DFT results

compound  space group  system  theory  mean outward shift of the defect site's first shell of neighbours [Å]  largest shift of a host atom [Å]
Sn6Ge3Si5  P1  neutral Si-site vacancy (VSi) (next to 1 Ge and 3 Si), 28 atoms per supercell  r²SCAN  -0.557  2.284
ScCu3In2O6  C2/m  neutral Cu vacancy (site 1 of 2), 36-atom cell  PBEsol  0.033  0.126
ordered Mg0.75Zn0.25Se  R-3m  neutral Mg-site vacancy (VMg) (site 1 of 2), 32 atoms per supercell  PBEsol  0.031  0.077
ZnFeNiO4  Imma  neutral Fe-site vacancy (VFe), 28 atoms per supercell  PBE  0.208  0.327
ordered Ga0.5Al1.5O3  R3  neutral Al-site vacancy (VAl) (site 3 of 3), 70 atoms per supercell  PBE  0.174  0.185
Au4Al5Ga3  P-43m  neutral Al vacancy (site 2 of 3), 24-atom cell  PBE  0.054  0.060
ordered Al0.8Ga0.2N  R-3m  neutral Ga-on-Al antisite defect (GaAl) (site 2 of 2), 40 atoms per supercell  PBEsol  0.034  0.035
ordered Hf0.5Ti0.5SeTe  P3m1  neutral Ti-on-Hf antisite defect (TiHf), 24 atoms per supercell  r2SCAN+D3(BJ)  -0.062  0.075
RuIr3O8  Cmmm  neutral O-site vacancy (VO) (site 2 of 3), 24 atoms per supercell  PBE  -0.129  0.213
NbSiC2  P63mc  neutral C vacancy (next to 3 Nb and 1 Si), 32-atom cell  PBE  -0.117  0.175
YGe2InTe5  P3m1  neutral Ge-site vacancy (VGe) (site 1 of 2), 36 atoms per supercell  rev-vdW-DF2  0.024  0.293
ordered Zr0.5Ti0.5SeTe  P2/m  neutral Zr-on-Ti antisite defect (ZrTi), biaxially strained by -0.8% in the (001) plane (ordered-cell indices), supercell of 24 atoms  PBE+D3(BJ)  0.093  0.098
LaRu2Si2  I4/mmm  neutral Ru vacancy, 25-atom cell  PBE  -0.103  0.120
ScZnInO4  R3m  neutral Sc-site vacancy (VSc), 28 atoms per supercell  PBEsol  0.166  0.396
Ag2Cu2Al  I4mm  neutral Ag-site vacancy (VAg) (next to 8 Ag and 5 Cu), 25 atoms per supercell  PBEsol  -0.060  0.227
YAgF4  R-3m  neutral F-site vacancy (VF) (1-fold site), 24 atoms per supercell  PBE  0.352  0.970